Simulation summary

β-Si<sub>3</sub>N<sub>4</sub>(0001) termination carrying 6.0 NH<sub>2</sub> + 6.0 NH per nm², surface N atom (bonded to 2 H and Si, and to Ga of the adsorbate; donating an H bond to N; level with the adsorbate-free surface's top heavy atom) beside the adsorbed product of the step N-H* + GaEt3 → N-GaEt2* + C2H6, surface coverage 0.67 nm⁻² / r2SCAN ΔSCF on r2SCAN+rVV10 geometries (remark: its lab check passed, but had no case like this; the product may have lower forms) / N 1s core-electron binding energy (CEBE) from the adsorbate-free substrate's vacuum level on a scale anchored to one measured line: 402.78 eV / N 1s chemical shift referenced to the substrate's own N 1s line: 2.36 eV / initial-state contribution to the N 1s core-level shift relative to the substrate peak: 1.69 eV / final-state (screening) contribution to the N 1s binding energy shift from the substrate line: 0.67 eV
decomposition of adsorbed CCCHCO to adsorbed CHCC and adsorbed CO on the Co(0001) surface / harmonic transition-state theory on RPBE//rev-vdW-DF2 / log10(k<sub>1</sub>/s⁻¹), forward step, T = 200 °C: 10.5 / log10(k<sub>1</sub>/s⁻¹), forward step, T = 300 °C: 11.0 / log10(k<sub>1</sub>/s⁻¹), forward step, T = 400 °C: 11.5 / log10 of the site-normalized backward rate constant in s⁻¹ at unit coverages, 300 °C: 5.9
amorphous gallium zinc oxide with an atomic Ga:Zn ratio of 5:1, O atom (bonded to 3 Ga; 3.23 Å from the defect) at interstitial H (charge +1; as a hydroxyl; nearest metals Ga at 2.5 Å, Ga at 2.5 Å, Zn at 2.6 Å, Zn at 2.9 Å and Ga at 3.1 Å) / r²SCAN (remark: not checked against measurements; a learned potential made the glass; without the cell's charged background, about 0.2 eV higher per unit of positive charge; with the core hole its sign may differ) / initial-state ΔBE(O 1s) vs. the O mean in the defect-free film: 0.24 eV / O 1s binding energy shift in the initial-state approximation, relative to the same atom without the defect: 0.10 eV
glassy Ga<sub>2</sub>O<sub>3</sub>, Ga atom (neighbours O at 1.84, 1.89, 1.91 and 1.94 Å; nearest metal Ga at 2.72 Å; 1.71 Å from the defect) at an O vacancy (charge +1; the missing O was bonded to 3 Ga; nearest metals Ga at 1.7 Å, Ga at 1.7 Å, Ga at 2.5 Å, Ga at 3.1 Å and Ga at 3.1 Å) / r²SCAN (remark: not checked against measurements; a learned potential made the glass; this method's Ga and In couplings were 30 to 70% too small in two measured radicals; the isotropic part lacks core polarization; this form is never the stable one in HSE06) / a<sub>iso</sub> for ⁶⁹Ga: 824 MHz / gallium-69 principal hyperfine value of least magnitude: 784 MHz / ⁶⁹Ga hyperfine tensor eigenvalue of second-largest magnitude: 789 MHz / ⁶⁹Ga HFC tensor principal value of greatest magnitude: 898 MHz